[HSE06 with spin–orbit coupling] Zn2Sn2Sb3P (C2), electron carriers: Seebeck coefficient at 300 K (doping 1e+18 per cm³) = -330 μV/K, Seebeck coefficient at 300 K (doping 1e+19 per cm³) = -155 μV/K, Seebeck coefficient at 300 K (doping 1e+20 per cm³) = -59 μV/K